Computed values

[optB86b-vdW] tetragonal Li-Bi compound LiBi₂ [I4/mmm]: net spin moment = 0.00 μB/atom
[r2SCAN+rVV10] SiS2F12 [R-3]: modulus of rigidity = 8 GPa, elastic modulus = 21 GPa
[DFT-PBEsol] tetragonal Zr₂MoN₂ (zirconium molybdenum nitride) [I4/mmm]: E_f = -1.53 eV/atom
[DFT (r2SCAN)] simple cubic barium bismuthate: D_calc = 7.85 g/cm3, signed distance to the hull of all other phases (positive above) = 27 meV/atom, atomisation energy per atom = 4.54 eV/atom, DOS at EF = 0.16 per eV per atom; vs experiment: BaBiO3 (orthorhombic): density 7.88 g/cm³
[r2SCAN, for the best-conducting or the mean polarisation] orthorhombic Li-Bi compound Li₄Bi₃ [Pmmm] (remark: above a zero of ε1 at 3.85 eV that is too damped to count): first plasmon energy Ep (best-conducting or mean polarisation) = 12.59 eV
[DFT (r2SCAN)] tetragonal KCu₄S₃ (potassium copper sulfide) [P4/mmm], spin-orbit: if heavy: lowest principal value of ρe-ph at 300 K from r2SCAN with any correction for spin-orbit interaction = 56.77 μΩ-cm, r2SCAN electrical resistivity anisotropy ratio (max/min, including any SOC correction) = 5.49, Ziman resistivity ρe-ph at T = 77 K (r²SCAN plus SOC correction, if any) = 14.73 μΩ-cm, temperature coefficient of the phonon-limited resistivity at 300 K (r2SCAN, with any spin-orbit correction) = 0.354 % per K, Drude relaxation time at 300 K (r2SCAN, with any spin-orbit correction) = 13.0 fs, ħω_p (r²SCAN) = 2.19 eV
[rev-vdW-DF2] monoclinic HCFC-31 [P2₁]: crystal lattice energy = 37.4 kJ/mol
[r2SCAN+rVV10] monoclinic cadmium diarsenide [P2₁/c]: D_calc = 5.37 g/cm3, signed distance to the hull of all other phases (positive above) = 24 meV/atom, atomisation energy per atom = 2.59 eV/atom; vs experiment: CdAs2 (tetragonal, I4122): density 5.88 g/cm³